Calculated properties

DFT-LDA gives layered hexagonal AlN co-doped with 4.17 cat% Li and 4.17 cat% V, held flat (stress-free, one quasi-random Al44Li2V2N48 cell) (remark: not checked against measurements) a total energy difference with respect to the wurtzite phase of 122.0 meV per formula unit.
HSE06 on r²SCAN+rVV10 geometries gives Gd-doped zinc-blende Ga0.75Sc0.25N (2.08% of cations replaced) (stress-free, one quasi-random Ga35Sc12GdN48 cell) (remark: not checked against measurements) a total energy difference with respect to the wurtzite phase of 63.0 meV per formula unit.
DFT-LDA predicts that Sb-doped zinc-blende AlN (25% of cations replaced) (stress-free, one quasi-random Al36Sb12N48 cell) (remark: not checked against measurements) has a total energy difference with respect to the wurtzite phase of 41.3 meV per formula unit.
DFT (PBEsol) predicts that Y-doped zinc-blende AlN (8.33% of cations replaced) (stress-free, one quasi-random Al44Y4N48 cell) (remark: not checked against measurements) has a total energy difference with respect to the wurtzite phase of 83.6 meV per formula unit.